Computed values

At the rev-vdW-DF2//r2SCAN+rVV10 level, NEt3 adsorbed on Si(100)-(2×1), with one Cl on each dimer atom (coverage 0.85 per nm², intact) (remark: not checked against measurements) shows an adsorption energy (negative if bound) of -0.40 eV. At the RPBE-D3//r2SCAN+rVV10 level, SiH2(NMe2)2 adsorbed on hydroxylated α-Al2O3(0001), with 15.3 bridging OH per nm² (molecular adsorption, coverage 0.73 nm⁻²) (remark: not checked against measurements) shows an adsorption energy (negative if bound) of -0.73 eV. At the r2SCAN+rVV10//rev-vdW-DF2 level, HF adsorbed on Si-terminated MnP-type RhSi(011) (axes b < a < c) (remark: the same calculation in rev-vdW-DF2 missed its lab check) shows an adsorption energy (negative if bound) of -0.35 eV. According to RPBE-D3//r2SCAN+rVV10, SiMe3(NMe2) adsorbed on hydroxylated wurtzite ZnO(0001), with 5.6 bridging OH per nm² (coverage 0.92 per nm², intact) (remark: not checked against measurements; the slab has an unscreened polarization field; a bond of the surface opens) has an adsorption energy (negative if bound) of -1.16 eV. According to r2SCAN+rVV10, ZnEt2 adsorbed on aminated monoclinic HfO2(001), with 3.8 bridging NH2 and 3.8 bridging OH per nm² (molecular adsorption, coverage 0.95 nm⁻²) (remark: not checked against measurements; the surface is metastable, as it has a lower form) has an adsorption energy (negative if bound) of -1.14 eV. At the ωB97M-V//r2SCAN+rVV10 level, N2H4 adsorbed on amorphous SiO2 with 4.1 Si-CH3 per nm² (coverage 0.69 per nm², intact) (remark: not checked against measurements; one small patch, and a learned potential made the glass) shows an adsorption energy (negative if bound) of -0.54 eV. At the RPBE-D3//r2SCAN+rVV10 level, Br2 on hydroxylated monoclinic ZrO2(-111) with 4.5 bridging OH per nm² (molecular adsorption, coverage 0.75 nm⁻²) (remark: not checked against measurements; a bond of the surface opens) shows an adsorption energy (negative if bound) of -0.75 eV. According to vdW-DF2, BMe3 adsorbed on bare Co(0001) (molecular adsorption, coverage 1.19 nm⁻²) (remark: the same calculation in r2SCAN+rVV10 missed its lab check) has an adsorption energy (negative if bound) of -0.34 eV. At the rev-vdW-DF2//r2SCAN+rVV10 level, EtCOOH adsorbed on bare Ge(100), with buckled dimers (p(2×2)) (molecular adsorption, coverage 0.78 nm⁻²) (remark: the same calculation in r2SCAN+rVV10 missed its lab check) shows an adsorption energy (negative if bound) of -0.81 eV. According to rev-vdW-DF2, RuCp2 adsorbed on Ru(10-11) (remark: this method missed its lab check) has an adsorption energy (negative if bound) of -1.35 eV and a formation energy (against Ru(s), CH4(g) and H2(g)) of 10.62 eV. At the RPBE//rev-vdW-DF2 level, MoOBr3 adsorbed on Mo(110) with an O precoverage of 8.0 nm⁻² (cell cross-section 1.12 nm^2) (remark: the same calculation in rev-vdW-DF2 missed its lab check on clean surfaces; the layer rearranges into a higher form than its reference, and a lower one may exist) shows an adsorption energy (negative if bound) of -1.63 eV and a change in adsorption energy from the clean surface (positive if weaker) of 2.06 eV. At the RPA@PBEsol//r2SCAN+rVV10 level, SiCl4 over W(110) half covered by a (2×1) O adlayer in threefold hollows (molecular adsorption, coverage 0.88 nm⁻²) (remark: not checked against measurements; at best metastable, as a reacted form is lower in r2SCAN+rVV10) shows an adsorption energy (negative if bound) of -0.40 eV. At the ωB97M-V//r2SCAN+rVV10 level, TiCl4 adsorbed on Si0.5Ge0.5(100)-(2×1), with one H on each dimer atom (coverage 0.82 per nm², intact) (remark: not checked against measurements; one random arrangement of the alloy) shows an adsorption energy (negative if bound) of -0.50 eV. According to rev-vdW-DF2//r2SCAN+rVV10, AlMe2Cl adsorbed on hydroxylated β-Ga2O3(010), with 5.8 terminal OH and 5.8 bridging OH per nm² (coverage 0.73 per nm², intact) (remark: not checked against measurements; counts from the monomer, though the vapour can be largely dimers) has an adsorption energy (negative if bound) of -1.76 eV. At the rev-vdW-DF2 level, H2 adsorbed on Rh(111) with an Cl precoverage of 4.0 nm⁻² (cell cross-section 1.01 nm^2) (remark: this method missed its lab check on clean surfaces) shows an adsorption energy (negative if bound) of -0.34 eV. At the rev-vdW-DF2//r2SCAN+rVV10 level, amorphous Si3N4 with 4.3 NH2 and 4.3 NH per nm², with adsorbed PH3 (molecular adsorption, coverage 0.86 nm⁻²) (remark: not checked against measurements; one small patch, and a learned potential made the glass; the surface is metastable, as it has a lower form) shows an adsorption energy (negative if bound) of -0.32 eV. At the r2SCAN+rVV10 level, AlMe2Cl adsorbed on bare Al(111) (coverage 0.91 per nm², intact) (remark: this method missed its lab check; counts from the monomer, though the vapour can be largely dimers) shows an adsorption energy (negative if bound) of -0.91 eV. At the rev-vdW-DF2//r2SCAN+rVV10 level, atomic O adsorbed on GaN(0001), with H on three in four of the top Ga atoms (adsorbate density 0.95 nm^-2) (remark: not checked against measurements; the slab has an unscreened polarization field; at best metastable, as a reacted form is lower in r2SCAN+rVV10; a bond of the surface opens) shows an adsorption energy (negative if bound) of -2.33 eV and an adsorption energy (against half a free O2 molecule) of 0.75 eV. According to optB88-vdW//rev-vdW-DF2, SiI4 adsorbed on the Si-terminated TiSi(210) surface (b < c < a) (remark: the same calculation in rev-vdW-DF2 missed its lab check; an adsorbate has partly split; some starts fell apart, so it may be short-lived) has an adsorption energy (negative if bound) of -2.97 eV and a formation energy (against HI(g), SiH4(g) and H2(g)) of -5.71 eV. According to r2SCAN+rVV10//rev-vdW-DF2, CH3I adsorbed on the nitrogen-terminated (10-11) face of epsilon-phase TaN (remark: the same calculation in rev-vdW-DF2 missed its lab check) has an adsorption energy (negative if bound) of -1.64 eV and a formation energy (against CH4(g), HI(g) and H2(g)) of -0.91 eV. According to RPBE//rev-vdW-DF2, SiF2 adsorbate on Mo3Si(110), Si-terminated (remark: the same calculation in rev-vdW-DF2 missed its lab check) has an adsorption energy (negative if bound) of -1.55 eV and a formation energy (against HF(g), SiH4(g) and H2(g)) of -2.44 eV. At the r2SCAN+rVV10 level, O2 on clean RuO2(110) (molecular adsorption, coverage 0.85 nm⁻²) (remark: this method missed its lab check; the slab's magnetism is unchecked; the slab's magnetism is probably much exaggerated) shows an adsorption energy (negative if bound) of -1.22 eV. According to vdW-DF2, tBuOH adsorbed on bare Cu(111) (molecular adsorption, coverage 1.14 nm⁻²) (remark: the same calculation in r2SCAN+rVV10 missed its lab check) has an adsorption energy (negative if bound) of -0.45 eV. At the vdW-DF2 level, SiF4 adsorbed on bare CoSi2(111), ending in a Si-Co-Si trilayer (coverage 0.91 per nm², intact) (remark: not checked against measurements; at best metastable, as a reacted form is lower in r2SCAN+rVV10) shows an adsorption energy (negative if bound) of -0.22 eV. At the ωB97M-V//r2SCAN+rVV10 level, SiH3(NMe2) adsorbed on fluorinated bixbyite In2O3(111), with 3.4 bridging F per nm² (molecular adsorption, coverage 0.56 nm⁻²) (remark: not checked against measurements; at best metastable, as a reacted form is lower in r2SCAN+rVV10; a bond of the surface opens) shows an adsorption energy (negative if bound) of -1.35 eV. At the RPBE//rev-vdW-DF2 level, adsorbed SiH3I on Co/Si-terminated CoSi(100) (remark: the same calculation in rev-vdW-DF2 missed its lab check; some starts fell apart, so it may be short-lived) shows an adsorption energy (negative if bound) of -1.12 eV and a formation energy (against SiH4(g), HI(g) and H2(g)) of -1.74 eV. According to rev-vdW-DF2, H2* on Ir(111) at an EtCp precoverage of 2.5 nm⁻² (cell cross-section 1.61 nm^2) (remark: this method missed its lab check on clean surfaces; it may split as it lands) has an adsorption energy (negative if bound) of -0.08 eV. At the HSE06-D3//r2SCAN+rVV10 level, GaMe3 adsorbed on AlN(0001), with NH2 on three in four of the top Al atoms and NH3 on the rest (molecular adsorption, coverage 1.00 nm⁻²) (remark: not checked against measurements; the slab has an unscreened polarization field) shows an adsorption energy (negative if bound) of -0.83 eV. At the RPBE//rev-vdW-DF2 level, the NH3 adsorbate on the Si termination of hexagonal MoSi2(10-11) (remark: the same calculation in rev-vdW-DF2 missed its lab check) shows an adsorption energy (negative if bound) of -0.49 eV. According to rev-vdW-DF2, CH3CHCH2 adsorbed on Al-terminated theta-CuAl2(001) (remark: this method missed its lab check) has an adsorption energy (negative if bound) of -1.09 eV and a formation energy (against CH4(g) and H2(g)) of 1.74 eV. At the RPBE//rev-vdW-DF2 level, CH3 surface species on an WSi2(112) slab (tetragonal, Si-terminated) (remark: the same calculation in rev-vdW-DF2 missed its lab check) shows an adsorption energy (negative if bound) of -2.54 eV and a formation energy (against CH4(g) and H2(g)) of -0.17 eV.